DFT results

r2SCAN+U run on BaCr2Si2O7 (space group Pnma) finished: volume = 13.6 Å³ per atom
r²SCAN run on titanium tungsten oxide (TiW18O38) (space group P3, #143) finished: formation energy = -2.15 eV per atom